DFT results

[r²SCAN+rVV10 on r²SCAN geometries] AlN [P63mc], cleavage on the (10-14) plane, wurtzite structure, cut between atomic planes 0.38 Å apart, with Al outermost on both sides (remark: not checked against measurements; may depend on the slab's thickness): sum of the unrelaxed surface energies of the two cleavage faces (γ1 + γ2) = 8.44 J m⁻²
[PBEsol on rescaled r²SCAN geometries] hexagonal SiC [P63mc, No. 186], decohesion between adjacent (10-10) planes, 6H polytype, a cut that shares one atomic plane's atoms between the two sides, with Si and C outermost on both sides (remark: not checked against measurements; may be of another magnetic state; this cut was chosen for its relaxed work, and a flat one may break fewer bonds): sum of the unrelaxed surface energies of the two cleavage faces (γ1 + γ2) = 7.68 J m⁻², peak cohesive stress in unrelaxed cleavage, approximated by the stress at r2SCAN's peak-stress opening = 55.4 GPa